r²SCAN predicts that NbMoAs2 (Pc) has a bulk modulus K of 183 GPa.

PBEsol gives ordered Sr$_{0.5}$Ca$_{0.5}$Y$_2$O$_4$ (F$\bar{4}$3m) a bulk modulus K of 119 GPa.

PET-OMat-S (machine-learned potential) predicts that ordered Cu$_2$Sn$_{0.5}$Si$_{0.5}$S$_3$ (Cm) has a bulk modulus K of 71 GPa.

r²SCAN predicts that CoNi3Cu2 (P-3m1) has a bulk modulus K of 196 GPa.

PBEsol predicts that ordered NbCoSi$_{0.75}$Ge$_{0.25}$ (P$\bar{4}$3m) has a bulk modulus K of 207 GPa.

SevenNet-l3i5 (machine-learned potential) gives Ta2RuNi5 (Cmmm) a bulk modulus K of 221 GPa.

PBEsol gives CuCdBi (F-43m) a bulk modulus K of 72 GPa.

MACE-MPA-0+D3(BJ) (machine-learned potential) gives ordered YAl$_{0.75}$Ga$_{0.25}$O$_3$ (P$\bar{1}$) a bulk modulus K of 193 GPa.

MACE-MPA-0 (machine-learned potential) predicts that Ba1 Ir1 O6 Pd1 (P312) has a bulk modulus K of 85 GPa.

r2SCAN+D3(BJ) predicts that Hf2 Nb1 Te6 (C2/m) has a bulk modulus K of 28 GPa.

PET-OMat-S (machine-learned potential) predicts that Ni5 Pd1 Sn1 Sr2 (Cm) has a bulk modulus K of 81 GPa.

PET-OMAD-S (machine-learned potential) predicts that CsZnAs (P4/nmm) has a bulk modulus K of 26 GPa.

PET-OMat-S (machine-learned potential) predicts that Al9 Co4 Ni2 (R3) has a bulk modulus K of 134 GPa.

PET-OMat-S (machine-learned potential) predicts that Ge4 Ni2 Zr3 (C2/m) has a bulk modulus K of 138 GPa.

PBEsol predicts that Co1 Pt4 (R$\bar{3}$m) has a bulk modulus K of 273 GPa.

MACE-MPA-0+D3(BJ) (machine-learned potential) predicts that Ca3SiO (Pm-3m) has a bulk modulus K of 66 GPa.

PBEsol gives ordered Hf$_{0.5}$Zr$_{0.5}$PdGe (Pmn2$_1$) a bulk modulus K of 170 GPa.

PBEsol gives Ag4Sn (I4/m) a bulk modulus K of 105 GPa.

r²SCAN gives Cu1 Ni2 Ti5 (I4/mmm) a bulk modulus K of 144 GPa.

PBEsol gives S2 Sc3 Te2 (C2/m) a bulk modulus K of 62 GPa.

PET-OMat-S (machine-learned potential) gives MnFeCo2Ni6 (P21/m) a bulk modulus K of 180 GPa.

PET-OMat-S (machine-learned potential) gives Zr2W2C3 (R-3m) a bulk modulus K of 246 GPa.

MACE-MPA-0 (machine-learned potential) predicts that Bi3 Mn2 (R$\bar{3}$c) has a bulk modulus K of 51 GPa.

PBEsol gives Al4 Cu4 In1 Sc4 Sn3 (Immm) a bulk modulus K of 93 GPa.